We ran DFT-HSE06 on the (001) surface of Au2Ag3Zn6 (C2/m) (10.0 Å film) and found that its calculated VBM–CBM gap is 0.00 eV. We ran r2SCANh on YAlGe2O7 (C2) and found that its calculated largest gap near E_F is 5.340 eV and its calculated E_LUMO − E_HOMO is 5.340 eV. We ran DFT-HSE06 on V_Ta^{×} (site 3 of 3) in Zr3Ta5C8 (C2/m) (48-atom cell, from the pure elements) (remark: doubtful: it includes the strain energy of another functional's geometry) and found that its ΔE_f is 7.92 eV. We ran DFT-PBEsol on the (010) surface of Ta4TiC5 (Immm) (6.6 Å film) (remark: doubtful) and found that its average DOS within approximately ±0.2 eV of the Fermi level is 0.363 states/eV per atom. We ran DFT-PBEsol on Al_In in Ag2InGaTe4 (I-42m) (1 in 4) and found that its calculated E_LUMO − E_HOMO is 0.000 eV. When the Hf4RhCu(101) surface (P4/mmm) (12.2 Å film) is calculated with DFT-r2SCAN, the WF is 3.18 eV. We ran DFT-HSE06 on Sc2Te3 (P-1) and found that its calculated largest gap near E_F is 0.965 eV and its calculated E_LUMO − E_HOMO is 0.965 eV. We ran DFT-r2SCAN on Mg3RhAl3Si2 (P31m) and found that its cell parameter a is 6.659 Å and its unit cell dimension c is 3.972 Å. We ran MS1 on Sc substituting for W in WAlO4 (Cmmm) (1 in 4) and found that its substitution energy E_sub is -3.83 eV. When a neutral O vacancy (next to 1 V) in VRuMo2O10 (P4) (28-atom cell, from the pure elements) is calculated with DFT-HSE06 (remark: doubtful: it includes the strain energy of another functional's geometry), the ΔE_f is 2.41 eV. When the In4AlP5(100) surface (I-4m2) (8.2 Å film) is calculated with DFT-r2SCAN, the conduction band minimum below the vacuum level is 3.92 eV. We ran SevenNet-l3i5 (machine-learned potential) on Ni5Pt3Pd6Al2 (C2) and found that its average volume per atom is 14.0 Å³ per atom.